With a mean-field microkinetic model on optB88-vdW//rev-vdW-DF2 (worse than guessing on published processes), we obtain for thermal CoSi$_2$ ALD on Si-terminated CoSi$_2$(111) with Co(iPr2DAD)2 as the cobalt source and SiH$_3$CH$_3$ as the subsequent co-reactant (doses: 10 Pa for 2 s then 100 Pa for 10 s, with 5 s purges, iPr-dad: 1,4-diisopropyl-1,4-diazabutadiene) (remark: this model missed its lab check; growth from the precursor alone may be false; the model has no sink for the precursor's carbon, so any that stays limits growth; no growth of CoSi2, with solid Si3N4 favoured; that may be false, as this functional puts deposition too far uphill) a net growth per cycle (GPC) of Co at 300 °C of 0.00 atoms/nm² and a net growth per cycle (GPC) of Si at 300 °C of 0.00 atoms/nm².
With a mean-field microkinetic model on r2SCAN+rVV10//rev-vdW-DF2 (worse than guessing on published processes), we obtain for CoSi thermal ALD with alternating CoCl$_2$ and SiH$_3$Cl pulses, CoCl$_2$ first, on CoSi(100) with mixed Co–Si termination (doses: 10 Pa for 2 s then 100 Pa for 10 s, with 5 s purges) (remark: this model missed its lab check; growth from the precursor alone may be false; some by-products' volatility is assumed; the slab's lower magnetic state isn't used; no growth of CoSi; that may be false, as this functional puts deposition too far uphill) a net growth per cycle (GPC) of Co at 100 °C of 0.00 atoms/nm², a net growth per cycle (GPC) of Si at 100 °C of 0.00 atoms/nm², a net growth per cycle (GPC) of Co at 200 °C of 0.12 atoms/nm² and a net growth per cycle (GPC) of Si at 200 °C of 0.24 atoms/nm².